Simulation summary

Formula, Case, Theory, Remark, "Solute segregation energy, referenced to a substitutional site in bulk NiAl (negative values favour segregation) [eV]"
S replacing Al at the Σ7 (321) symmetric tilt boundary about [-111] in CsCl-type NiAl, "on an Al site in the boundary plane, one solute per 0.92 nm²", r2SCAN, not checked against measurements; the solute relaxes over 1 Å off that site, -0.89